Calculated properties

At the spin-polarised G0W0@HSE06 (with PBEsol+U's spin-orbit coupling added) level, Ti2VO4 (space group C2/c) (start: HSE06) shows a band gap by G0W0 from HSE06 with spin-orbit coupling of 2.17 eV, a splitting of the conduction edge between the spins by G0W0 from HSE06 with spin-orbit coupling of 0.00 eV and a margin from the conduction edge up to the lowest empty d level by G0W0 from HSE06 with spin-orbit coupling of 0.00 eV.

At the spin-polarised G0W0@HSE06 (with PBEsol+U's spin-orbit coupling added) level, Mg2 O3 V1 (space group C2/m) (start: HSE06) shows a band gap by G0W0 from HSE06 with spin-orbit coupling of 4.17 eV, a splitting of the conduction edge between the spins by G0W0 from HSE06 with spin-orbit coupling of 0.00 eV and a margin from the conduction edge up to the lowest empty d level by G0W0 from HSE06 with spin-orbit coupling of 1.33 eV.